First-principles data

KPtF6 (R-3) was studied in SevenNet-0 (machine-learned potential), where its cell volume per atom equals 15 Å^3/atom.
SrCa3Cu2Sb2 (P-4m2) was studied in DFT-PBEsol, where its cell volume per atom equals 26 Å^3/atom.
AlTe (C2/m) was studied in PET-OMat-S+D3(BJ) (machine-learned potential), where its cell volume per atom equals 30 Å^3/atom.
Within DFT-PBEsol, Ir3Se2Te4 (C2/m) is found to have a cell volume per atom of 22 Å^3/atom.